At the DFT (r2SCAN) level, Ba<sub>3</sub>TiO<sub>5</sub> (I4/mcm, tetragonal) shows a ρ of 5.64 g/cm³, a signed distance to the hull of all other phases (positive above) of -7 meV per atom and a cohesive energy of the solid of 5.95 eV per atom.